{"compound": "Ta₄Rh₃", "space_group": "P6/mmm, #191", "system": "neutral oxygen interstitial, supercell size: 28 atoms", "method": "DFT-r2SCAN", "remark": "doubtful: the average over energy may be far from the value at the Fermi level itself, and can even change the other way", "DOS near E_F (about ±0.4 eV) [states/eV per atom]": 0.637}
{"compound": "CuAs2Se", "space_group": "P3m1", "system": "Fe substituting for Cu, 1 in 9", "method": "DFT (LDA)", "DOS near E_F (about ±0.4 eV) [states/eV per atom]": 0.486, "spin polarization near the Fermi level [%]": 0.95, "net spin magnetisation per cell [Bohr magnetons]": 2.892, "largest local magnetic moment (spin contribution) [Bohr magnetons]": 2.498}
{"compound": "LuCuSi", "space_group": "P6₃/mmc, #194", "system": "lanthanum dopant on a lutetium site, substitution level 1/8", "method": "DFT-PBEsol", "DOS near E_F (about ±0.4 eV) [states/eV per atom]": 0.396}
{"compound": "Sc₃ZrO", "space_group": "Cm, #8", "system": "neutral zirconium vacancy (12-fold site), supercell size: 30 atoms", "method": "DFT-HSE06", "DOS near E_F (about ±0.4 eV) [states/eV per atom]": 0.711}